According to GGA-PBEsol, Co3S4 (I41/amd) has a density of states within about 0.4 eV of the Fermi energy of 0.594 states/eV per atom.

According to r²SCAN+rVV10, a neutral C vacancy in ZrNbCN (P4/mmm) (32-atom cell) has a density of states within about 0.4 eV of the Fermi energy of 0.381 states/eV per atom.

According to GGA-PBEsol, a Sc atom occupying a Zr lattice site (Sc_Zr) in TiZrSi4 (No. 11) (1 of 4 replaced) has a density of states within about 0.4 eV of the Fermi energy of 0.246 states/eV per atom.

At the r²SCAN level, a La atom occupying an Y lattice site (La_Y) in YBr (No. 164) (25% La doping) shows a density of states within about 0.4 eV of the Fermi energy of 0.975 states/eV per atom.